Task: estimate the PBE0-D3(BJ)/SMD//B3LYP-D4 result for the aqueous reaction with reactants HF and SiH₂(OH)(SnH₃) and products SiH₂F(OH) and SnH₄ (un-ionized molecules at 1 M in pure water, without explicit solvation) (remark: checked against only a few measurements; the continuum hydrates HF too weakly).
Answer: Gibbs energy of reaction at 25 °C -111.8 kJ/mol